Computed values

- perovskite-phase SrTiO$_3$ with 2 sodium substituted for strontium and 1 oxygen vacancy for every 4 formula units, lowest arrangement found, stress-free, space group Cm: PBEsol (remark: not checked against measurements) lowest optical phonon frequency at q = 0 (19-atom cell, no non-analytic correction) 91 1/cm, highest long-wavelength optical phonon frequency (19-atom cell, no longitudinal-transverse splitting) 846 1/cm
- TiO$_2$ in the rutile structure with Ti partially replaced by Y and Ta (1 and 1, respectively, in 16 formula units), lowest arrangement found, stress-free, space group Cm: PBEsol (remark: not checked against measurements; the rutile cell can't hold a distortion that may lower it) lowest optical phonon frequency at q = 0 (48-atom cell, no non-analytic correction) 39 1/cm, highest long-wavelength optical phonon frequency (48-atom cell, no longitudinal-transverse splitting) 820 1/cm